DFT results

amorphous SiO2 dried to 1.4 free OH per nm², with strained Si atoms exposed, MoCl5 adsorbed on a full inhibitor layer of butanethiol (bound by BuSH → C4H9S* + H*; 0.7 per nm²), 1.45 nm² cell, gas at 10 Pa by transition-state theory on r2SCAN+rVV10 (remark: not checked against measurements; one patch of a glass that a learned potential made; the slab has a lower form; with estimated vibrations) -> log10 of the equilibrium fractional coverage by the intact molecule at 400 °C, ignoring reactions -7.8
pristine W(110), Mo(CO)6 adsorbed on a full inhibitor layer of hexafluoroacetylacetone (enol) (bound by Hhfac → C5HO2F6* + ½ H2; 2.0 per nm²), 1.48 nm² cell, gas at 10 Pa by transition-state theory on optB88-vdW//r2SCAN+rVV10 (remark: not checked against measurements; with estimated vibrations) -> log10 of the equilibrium fractional coverage by the intact molecule at 250 °C, ignoring reactions -7.4
pristine Ru(0001), trimethylaluminium adsorbed on a full inhibitor layer of butanethiol (bound by BuSH → C4H9S* + ½ H2; 5.7 per nm²), 1.57 nm² cell, gas at 10 Pa by transition-state theory on r2SCAN+rVV10 (remark: not checked against measurements; with estimated vibrations) -> log10 of the equilibrium fractional coverage by the intact molecule at 250 °C, ignoring reactions -8.2
β-Si3N4(0001) with 6.0 × 10¹⁴ cm⁻² OH and 6.0 × 10¹⁴ cm⁻² NH, HfCl4 adsorbed on a full inhibitor layer of bis(dimethylamino)dimethylsilane (bound by SiMe2(NMe2)2 + H* → SiC4H12N* + C2H7N; 2.0 per nm²), 1.50 nm² cell, gas at 10 Pa by transition-state theory on rev-vdW-DF2//r2SCAN+rVV10 (remark: not checked against measurements; the slab has a lower form; with estimated vibrations) -> log10 of the equilibrium fractional coverage by the intact molecule at 250 °C, ignoring reactions -7.6